Calculated properties

With PBEsol, we obtain for Mn3CoB4 (Pm) a magnetic moment per atom of 0.69 μB per atom.